Computed values

According to r²SCAN, an O atom (bonded to 3 Ga; 2.34 Å from the defect) at an O vacancy (charge 0; the missing O was bonded to 3 Ga; nearest metals Ga at 1.5 Å, Ga at 1.7 Å, Ga at 2.5 Å, Ga at 3.3 Å and Ga at 3.5 Å) in non-crystalline In–Ga–Zn oxide with [In]:[Ga]:[Zn] = 1:4:1 (remark: not checked against measurements; a learned potential made the glass; with the core hole its sign may differ) has an initial-state ΔBE(O 1s) vs. the O mean in the defect-free film of 0.24 eV and an O 1s binding energy shift without final-state effects, relative to the same atom in the absence of the defect of 0.15 eV.
At the r²SCAN level, an O atom (bonded to 2 In and 1 Ga; 3.49 Å from the defect) at an O vacancy holding two H (charge 0; as two H on metals; the missing O was bonded to 2 Ga; nearest metals Ga at 1.7 Å, Ga at 1.9 Å, Ga at 2.6 Å, In at 3.4 Å and In at 3.5 Å) in amorphous In-Ga mixed oxide with a molar In-to-Ga ratio of 1:2 (remark: not checked against measurements; a learned potential made the glass; includes a lasting rearrangement of the glass; with the core hole its sign may differ) shows an initial-state ΔBE(O 1s) vs. the O mean in the defect-free film of -0.47 eV and an O 1s binding energy shift without final-state effects, relative to the same atom in the absence of the defect of 0.15 eV.
At the r²SCAN level, an O atom (neighbours Ga at 1.87 Å (which has 4 O), Ga at 1.89 Å (4 O), Ga at 1.91 Å (4 O)) in amorphous Ga-Zn mixed oxide with a molar Ga-to-Zn ratio of 5:1 (defect-free, melt-quenched sample 6) (remark: not checked against measurements; a learned potential made the glass) shows an initial-state ΔBE(O 1s) vs. the O mean in the defect-free film of 0.76 eV.
At the r²SCAN level, an O atom (neighbours In at 2.06 Å (which has 5 O), In at 2.12 Å (5 O), In at 2.20 Å (6 O); 2.85 Å from the defect) at interstitial H (charge -1; as H on metal; nearest metals In at 2.0 Å, In at 2.1 Å, In at 2.8 Å, In at 3.0 Å and Zn at 3.0 Å) in amorphous In-Zn mixed oxide with a molar In-to-Zn ratio of 2:1 (remark: not checked against measurements; a learned potential made the glass; usually not the lowest form at this charge; includes a lasting rearrangement of the glass; without the cell's charged background, about 0.2 eV higher per unit of positive charge; with the core hole its sign may differ) shows an initial-state ΔBE(O 1s) vs. the O mean in the defect-free film of -0.37 eV and an O 1s binding energy shift without final-state effects, relative to the same atom in the absence of the defect of -0.32 eV.